Calculated properties

BaCa3Ge2 in Pmc2_1, (1 1 0) surface, 8.6 Å slab | HSE12+SOC | electron affinity: 1.98 eV
MgSnBi2 in I-42d, (1 1 0) surface, 14.2 Å slab | PBEsol+D3(BJ) | electron affinity: 4.15 eV
YInGaN3 in P2_1, (1 0 0) surface, 10.6 Å slab | GGA-PBEsol | electron affinity: 4.50 eV
ZnAlSbTe in R3m, (11-20) surface, 8.7 Å slab | GGA-PBEsol | electron affinity: 3.89 eV
BiInS3 in Pnma, (0 0 1) surface, 6.5 Å slab | HISS | electron affinity: 3.76 eV
AgBiSF2 in Cmcm, (1 0 0) surface, 7.6 Å slab | GGA-PBEsol | electron affinity: 3.54 eV
RbSrCl2Br in P4/mbm, (1 0 1) surface, 4.7 Å slab | HSE06 hybrid DFT | electron affinity: 2.39 eV
CuGeSiP3 in Cm, (0 1 0) surface, 7.5 Å slab | HSE06 hybrid DFT | electron affinity: 5.02 eV
orthorhombic perovskite bismuth indate in Pna2_1, (0 1 0) surface, 11.3 Å slab | r2SCAN meta-GGA | electron affinity: 2.87 eV
Ba2SrS3 in Immm, (0 1 0) surface, 9.3 Å slab | HSEsol+SOC | electron affinity: 1.82 eV
SrAuP in Immm, (100) surface, 8.6 Å film | GGA-PBEsol | electron affinity: 3.39 eV
GaAl4N5 in I-4, (1 0 0) surface, 7.0 Å slab | r2SCAN meta-GGA | electron affinity: 5.09 eV
InGaSe3 in P2_1/m, 2D sheet, 4L | DFT-LDA | electron affinity: 5.23 eV
Ba2MgB2S6 in C2/m, (1 0 0) surface, 5.0 Å slab | DFT-LDA | electron affinity: 2.40 eV
Cd5SSe4 in I-4m2, (1 0 0) surface, 6.4 Å slab | SCAN+rVV10 | electron affinity: 4.11 eV
BaV2F6 in P-31m, (11-20) surface, 8.3 Å slab | HISS (remark: not the ground state) | electron affinity: 1.64 eV
antifluorite potassium polonide, (1 1 1) surface, 14.3 Å slab | HSE12 | electron affinity: 1.54 eV
14H-lead iodide in P3m1, 2D sheet, 4L | TASK | electron affinity: 2.91 eV
Ca3TaN3 in Cmcm, (0 0 1) surface, 5.1 Å slab | r2SCAN meta-GGA | electron affinity: 2.01 eV
Cd2SSe in I-42d, (1 1 0) surface, 4.2 Å slab | HSE06 hybrid DFT | electron affinity: 3.52 eV
Pb2SnS3 in Pmmn, (0 1 0) surface, 12.4 Å slab | HSE06 hybrid DFT | electron affinity: 2.80 eV
LuAP perovskite, (0 0 1) surface, 5.1 Å slab | HSEsol | electron affinity: 1.90 eV
LiMgInO3 in Imm2, (0 1 0) surface, 8.6 Å slab | r2SCAN meta-GGA | electron affinity: 2.77 eV
SnWMoS6, neutral S monovacancy (V_S) (next to 1 Sn and 2 W) in a sheet, 27-site supercell | DFT-LDA | electron affinity: 5.16 eV